DFT results

Calculations on orthorhombic SrMg2Ti2O7 in Imm2 (at p = 8 GPa) with HSE06 hybrid DFT yield a calculated band gap of 3.72 eV.
With DFT-LDA, we obtain for orthorhombic Hf3VCN3 in Pmmm (lattice parameters set to Hf3TiCN3 values) a calculated band gap of 0.00 eV.